{"compound": "amorphous ternary oxide containing gallium and zinc in a mole ratio of 5 to 1", "system": "Ga atom (bonded to 5 O; 3.03 Å from the defect) at interstitial H (charge -1; as H on metal; nearest metals Ga at 1.5 Å, Zn at 2.0 Å, Ga at 3.0 Å, Ga at 3.3 Å and Ga at 3.3 Å)", "method": "HSE06 on r2SCAN geometries", "remark": "such values missed their lab check; a learned potential made the glass; usually not the lowest form at this charge; includes a lasting rearrangement of the glass", "quadrupole coupling C_Q of ⁷¹Ga [MHz]": 7.5}
{"compound": "the reaction Mo(CH2CHCH2)Cp(CO)2* → Mo(cyclo[CCHCHCHCH])(CH2CHCH2)(CO)2* + H* on Mo(110) precovered with 4.6 O per nm²", "system": "1.75 nm² cell", "method": "rev-vdW-DF2", "remark": "this method missed its lab check on clean surfaces' barriers; the barrier may be too high, as the path starts above the reactants' lowest state; any barrier to entering the layer is left out", "energy of the transition state relative to the gas-phase reactant [eV]": -3.31}
{"compound": "pristine (0001) surface of hexagonal La2O3", "system": "ordered monolayer of the sulfonic acid C10H5F17O3S (R-SO3H → RSO3* + H*, R = 1H,1H,2H,2H-perfluorodecyl, H* on a surface anion), 2.99 molecules per nm², 2 per cell", "method": "rev-vdW-DF2", "remark": "includes a rearrangement of the surface", "number of gauche bonds in the tails [per cell]": 1, "mean number of bonds to the surface [per molecule]": 3, "mean bond length from the molecule's O to the surface's La [Å]": 2.70}
{"compound": "clean monoclinic HfO2(-111) surface", "system": "surface Hf atom (bonded to 5 O, and to O of the adsorbate; 1.0 Å below the adsorbate-free surface's top heavy atom) beside intact adsorbed acetone, coverage 0.76 per nm²", "method": "r2SCAN on r2SCAN+rVV10 geometries", "remark": "a bond of the surface opens", "Bader charge of Hf (ground state) [e]": 2.62, "Bader charge of Hf (with the core hole, counting its charge) [e]": 2.76}
{"compound": "gaseous NiCp(OH)", "system": "name: (cyclopentadienyl)(hydroxo)nickel", "method": "CCSD(T)//ωB97X-D3(BJ)", "remark": "not checked against measurements", "vertical ionization energy [eV]": 8.36, "adiabatic ionization energy [eV]": 8.03, "vertical electron affinity [eV]": 0.84, "adiabatic electron affinity [eV]": 1.08, "anion vertical detachment energy [eV]": 1.89}
{"compound": "Li/Ta co-doped rocksalt AlN with 8.33% Li and 8.33% Ta on the cation sites", "system": "stress-free, one quasi-random Al40Li4Ta4N48 cell", "method": "r2SCAN+rVV10", "remark": "this method missed its lab check", "energy relative to the wurtzite phase [meV per formula unit]": 98.9}
{"compound": "amorphous Ga-Zn oxide (Ga:Zn = 1:5)", "system": "Zn atom (bonded to 4 O; to 3 O without the defect; 2.54 Å from the defect) at interstitial H (charge +1; as a hydroxyl; nearest metals Zn at 2.4 Å, Zn at 2.5 Å, Zn at 2.6 Å, Zn at 2.6 Å and Ga at 2.8 Å)", "method": "r2SCAN meta-GGA", "remark": "such values missed their lab check; a learned potential made the glass", "quadrupole coupling C_Q of ⁶⁷Zn [MHz]": 27.6, "field-gradient asymmetry η": 0.53}
{"compound": "gas-phase ion-pair formation e⁻ + HfCl2(NMe2) → HfCl2⁻ + NMe2⁺ (rearranged) + e⁻", "method": "r2SCAN-D4//ωB97X-D3(BJ)", "remark": "not checked against measurements", "thermochemical threshold energy at 0 K [eV]": 8.91}
{"compound": "gallium arsenide (GaAs)", "space_group": "F-43m", "system": "B_Ga at the perfect screw dislocation, Burgers vector 1/2⟨110⟩, line along ⟨110⟩, core structure: glide set, reconstructed with a double period, one defect per 16.0 Å of line", "method": "HSE06 on r2SCAN geometries", "remark": "the same calculation in r2SCAN missed its lab check in Si", "binding energy to the dislocation (positive if they attract, charge 0) [eV]": 0.13}
{"compound": "a Si dangling bond (backed by two N and one O) with Sb in place of the Si near the interface of Si4O5N2 on Si(001)", "system": "4.1 Å into the amorphous Si4O5N2 from interface 1", "method": "HSE06 hybrid DFT", "remark": "one site in one model; not checked against measurements", "passivation reaction energy (negative if exothermic) exchanging atoms with rhombohedral Sb and Si (Fermi level at mid-gap of Si) [eV]": 2.48}
{"compound": "third transition state in the aqueous cleavage of the Si-Si bond of SiH2-Si on an edge of a ten-atom cage cut from silicon and capped with H, as on a (100) face (a cluster model of silicon) by F⁻ with NH4⁺", "system": "3 further explicit waters, etchant at 1 mol/L, its parts already together, associative path; at this point: Si-O forms and H transfer", "method": "B3LYP-D4/C-PCM", "Si-Si distance (bond to the leaving group) [Å]": 4.362, "magnitude of the imaginary frequency [cm-1]": 1012, "Si-O distance (forming bond) [Å]": 1.912, "angle between the forming bond and the bond to the leaving group [degrees]": 38}
{"compound": "wurtzite GaN", "space_group": "P63mc", "system": "Pb on Ga's site, charge 0, spin 1/2, about C3v symmetry, nucleus: Ga with 4 N at 1.93 to 1.95 Å, 6.78 Å from the atom with the most spin, mean of 6 alike", "method": "PBEsol on HSE06 geometries", "quadrupole coupling eQVzz/h of ⁶⁹Ga [MHz]": 3.64, "net spin on the atom (in its Voronoi cell) [electrons]": 0.001}
{"compound": "gaseous Mg(EtCp)2", "system": "name: bis(ethylcyclopentadienyl)magnesium", "method": "binary-encounter-Bethe (BEB) theory on G0W0 levels//ωB97X-D3(BJ)", "remark": "not checked against measurements", "total electron-impact ionization cross section at 50 eV [Å²]": 37.2, "total electron-impact ionization cross section at 70 eV [Å²]": 38.8, "total electron-impact ionization cross section at 100 eV [Å²]": 37.2, "total electron-impact ionization cross section at 200 eV [Å²]": 28.9, "total electron-impact ionization cross section at 500 eV [Å²]": 16.7, "total electron-impact ionization cross section at 1000 eV [Å²]": 10.1}
{"compound": "solid Zn(C4H7)2 (C4H7 has SMILES [CH-]=C(C)C)", "system": "chain structure, space group P21, 16 formula units per primitive cell", "method": "rev-vdW-DF2", "density [g/cm³]": 1.412, "lattice constant along the unique axis [Å]": 9.789}
{"compound": "a shorted capacitor of tetragonal (P4mm) PbZr0.5Ti0.5O3 (001) between VN(001) electrodes", "system": "17 cation planes thick, ending in (Zr,Ti)O2, ordered alloy, rock-salt VN strained to fit the film, abrupt single-domain model", "method": "r2SCAN+rVV10", "remark": "not checked against measurements; sensitive to spin; carriers spilled into the film in r2SCAN+rVV10, so barriers and fields reflect a pinned band edge, not the interface", "electric displacement field in the film's middle [μC/cm²]": 77.7}
{"compound": "reaction CH3C(O)2CHC(CH2)O* + O* → CH3C(O)2CHC(CH)O* + OH* on the Ir(100) surface", "method": "r2SCAN+rVV10//rev-vdW-DF2", "remark": "the same calculation in rev-vdW-DF2 missed its lab check", "activation barrier from the separately adsorbed reactants [eV]": 1.31}
{"compound": "alpha-quartz silica", "space_group": "P3_221", "system": "(As_Si–Ga_Si) defect complex, in its lowest form at each charge", "method": "HSE06 hybrid DFT", "remark": "the pair may not be bound; its two charges lie on unlike sites or axes; not checked against measurements", "transition level above valence band (0/-2) [eV]": 5.40, "pressure coefficient of the transition level's height above the valence band (0/-2) [meV/GPa]": 61, "pressure coefficient of the transition level's depth below the conduction band (0/-2) [meV/GPa]": 44}
{"compound": "gas-phase loss of an Cl atom from MoCl5(py), giving MoCl4(py)", "system": "py: pyridine", "method": "ωB97M-V//ωB97X-D3(BJ)", "remark": "not checked against measurements", "bond dissociation energy at 0 K [eV]": 1.65}
{"compound": "nitrogen dangling bond with two Ga neighbours and one Al neighbour plus an added F atom, near the interface of Si3N4 grown on the polar faces of Al0.25Ga0.75N", "system": "1.0 Å into the Al0.25Ga0.75N from interface 2, the N face, (000-1), of Al0.25Ga0.75N against Si3N4", "method": "r2SCAN meta-GGA", "remark": "one site in one model; a lower structure may be missing; the passivant doesn't stay bonded at the defect; the defect moves or rebonds away from this site; its depth differs with its charge; the same calculation in HSE06 missed its lab check", "transition level above valence band of Al0.25Ga0.75N (-1/-2) [eV]": 1.27}
{"compound": "Cr at the Mo site of a free-standing 2H-phase Janus MoSSe monolayer", "method": "HSE06 hybrid DFT", "remark": "a hybrid suits the metal reservoir poorly; not checked against measurements", "formation energy when neutral (from bcc Cr and bcc Mo) [eV]": 1.66}
{"compound": "SiO2 on strained Si0.75Ge0.25(001) lattice-matched in plane to Si", "system": "Si atom (bonded to 3 Si at 2.34 to 2.47 Å; 2.1 Å from the defect's centre; 5.2 Å into the Si0.75Ge0.25 from the interface) at a Ge vacancy (charge 0; 6.3 Å into the Si0.75Ge0.25 from the interface) in a stack", "method": "HSE06 hybrid DFT", "remark": "one small model of the interface; the alloy is an ordered stand-in", "intrinsic-atomic-orbital (IAO) charge of Si (ground state) [e]": 0.01}
{"compound": "grain boundary diffusion of Y along the Σ5 (210)[001] symmetric tilt grain boundary in fcc Rh", "method": "RPBE", "remark": "the same calculation in r2SCAN missed its lab check; may depend on the cell's width", "activation energy including any defect formation (along [1-20]) [eV]": 3.39, "activation energy in the easiest direction minus the bulk's [eV]": -0.40, "activation energy in the easiest direction minus the bulk's, plus the segregation energy [eV]": -2.28}
{"compound": "gas-phase dissociation RhCp(CO)(thf)⁻ (in loosely held pieces) → Rh(CO)(thf) + Cp⁻", "system": "thf: tetrahydrofuran", "method": "ωB97M-V//ωB97X-D3(BJ)", "remark": "not checked against measurements", "dissociation energy at 0 K [eV]": 1.89}
{"compound": "a regular As-As bond near the interface of Al2O3 on As-terminated In0.5Ga0.5As(001)", "system": "1.2 Å into the In0.5Ga0.5As from interface 1, the upper As-terminated (001) face of In0.5Ga0.5As against Al2O3, at a site bonded to 1 As + 1 Ga + 1 In", "method": "HSE06 hybrid DFT", "remark": "one site in one model", "shortest distance across the site, As-As (charge state +2) [Å]": 4.30}